[B3LYP-D4/C-PCM with 12 explicit outer waters] aqueous species Ru(N2H4)(H2O)5³⁺, octahedral, doublet, ligand bound by 1 amine N; ligand, in any protonation state: hydrazine: mean bond length from Ru to the ligand's amine N = 2.087 Å, mean bond length from Ru to water = 2.059 Å, number of hydrogen bonds donated to the outer waters = 10, number of hydrogen bonds accepted from the outer waters = 1
[B3LYP-D4/C-PCM with 12 explicit outer waters] aqueous species Ru(CH5N)(H2O)5³⁺, octahedral, doublet, ligand bound by 1 amine N; ligand, in any protonation state: methylamine: mean bond length from Ru to the ligand's amine N = 2.088 Å, mean bond length from Ru to water = 2.069 Å, number of hydrogen bonds donated to the outer waters = 11, number of hydrogen bonds accepted from the outer waters = 2
[B3LYP-D4/C-PCM with 12 explicit outer waters] aqueous-phase [Ru(NH2OH)2(OH)(H2O)3]2+, octahedral, doublet, ligand bound by 2 amine N, protonated at O on N ×2; ligand, in any protonation state: hydroxylamine: mean bond length from Ru to the ligand's amine N = 2.072 Å, mean bond length from Ru to hydroxide = 1.965 Å, mean bond length from Ru to water = 2.115 Å, number of hydrogen bonds donated to the outer waters = 9, number of hydrogen bonds accepted from the outer waters = 4